Calculated properties

[LAK] GeSe2 [I-42d], +2.4% biaxial strain in the (001) plane, other dimensions held (remark: doubtful): electron effective mass m* = 0.38 m_0
[MACE-MPA-0 (machine-learned potential)] Al2SiSe [I-42d], at 4 GPa: average volume per atom = 22 Å³ per atom
[SevenNet-0 (machine-learned potential)] trigonal U₂SbN₂ [P3̄m1, trigonal]: E_f = -1.3 eV per atom
[DFT-PBEsol] TaNi7 [Fm-3m]: magnetic moment = 0.1 μB per atom
[DFT (r2SCAN)] Ruddlesden-Popper Ba₂ZrO₄ [I4/mmm, tetragonal]: bulk elastic modulus = 117 GPa
[DFT (r2SCAN)] monoclinic Cs₂Rb₂AgAuP₂ [C2, monoclinic]: hole effective mass (harmonic mean over directions) = 1.729 m_0
[rev-vdW-DF2] trigonal Sc₂CuGeO₅ [P3m1, trigonal]: average volume per atom = 12 Å³ per atom
[DFT (r2SCAN)] tetragonal Cd₅SSe₃Te [I4mm, tetragonal]: density = 6.688 g/cm3, avg. NN distance rNN = 2.756 Å, lattice constant a = 4.050 Å, lattice constant c = 29.02 Å, avg. NN distance at the Cd site (6 neighbors) = 2.880 Å